A Si atom (in C3H9Si; bonded to 3 C, and to O of the surface) of reacted SiMe3(NHSiMe3) (split into C3H10NSi (on Hf) and C3H9Si (on O)) on bare monoclinic HfO2(001) (coverage 0.95 per nm²) was studied in PBEsol ΔSCF on r2SCAN+rVV10 geometries (remark: not checked against measurements; the surface is metastable, as it has a lower form; other products may be lower), where its core-level Si 2p3/2 binding-energy shift relative to Si bonded to N and 3 C in gaseous SiMe3(NHSiMe3) equals 0.46 eV.